We ran r2SCAN on Na2AuH5 (I4mm) and found that its volume is 12.4 Å³/atom.
We ran r2SCAN on Y2Sc2C3 (C2/m, no. 12) and found that its abs. cross section per particle volume (small sphere in water, 400–700 nm) is 16 μm²/μm³ and its abs. cross section per particle volume (small sphere in water, 700–1350 nm) is 5.5 μm²/μm³.
We ran r2SCAN on Ni2Al (C2/m, no. 12) and found that its bare conduction-electron plasma energy Ep is 4.70 eV, its minimum unscreened ħω_p over polarizations is 3.09 eV, its lowest-energy plasmon is 18.97 eV, its localised surface plasmon Q factor (−ε1/ε2) for 633 nm light is 0.43, its solar absorptivity of the opaque material is 38 % and its T_lum (film thickness 10 nm) is 28 %.
When CoPd3Ge4 (Pm, no. 6) is calculated with r2SCAN, the formation energy per atom is -0.32 eV per atom.